formula & symmetry & system & theory & remark & result \\
\hline
MgZn3O4 & Pmmm & - & AM05 & - & V/N 9.7 Å^3/atom \\
NbTaMgBa3O9 & P3m1 & neutral Vac_O (next to 1 Mg and 1 Ta), 30-atom cell & evGW@r²SCAN & - & calculated largest eigenvalue gap in the neighborhood of the Fermi level 2.396 eV \\
AuPt2Ru(11-20) slab & R-3m & 8.3 Å film & SOGGA & doubtful: it includes the strain energy of another functional's geometry & surface energy σ 2.43 J/m2 \\
PtCoO2 & R-3m & Re substituting for Co, 1 in 7 & r²SCAN & - & maximum site-projected spin moment 2.311 μ_B \\
InSc2N3 & P4/nmm & - & GW (G0W0@r²SCAN) & - & calculated band gap E_g 1.33 eV \\
MoCuO4(110) slab & Cmcm & 9.6 Å film & PBEsol+DMFT & - & long-time d-shell moment in the paramagnet (maximum over sites) 0.393 μ_B; largest instantaneous d-electron local moment 1.599 μ_B \\
LaSe2 & P2_1/c & - & PBEsol & - & formation energy per atom -1.79 eV atom⁻¹ \\
VNbTa2S10 & Pm & - & rVV10 & - & frequency of the highest optical mode at Γ in the computed cell 589.0 cm-1; enthalpy of mixing ΔH_mix from the Pm end members Nb3VS10 and Ta3VS10 -0.884 meV/atom \\
SnMg4GeO8 & Cm & - & TPSS & - & calculated band gap E_g 3.13 eV \\
GaZnNO(010) slab & Pmc2_1 & 5.6 Å film & HSE12s & doubtful: it includes the strain energy of another functional's geometry & surface energy σ 1.35 J/m2 \\
Ti8ZnSb2 & P-1 & - & r²SCAN & - & unit-cell parameter a 4.015 Å; lattice constant b 6.941 Å; c-axis lattice parameter 7.737 Å \\
CdBeSe2 & Pna2_1 & - & HSE12s & - & calculated band gap E_g 2.91 eV \\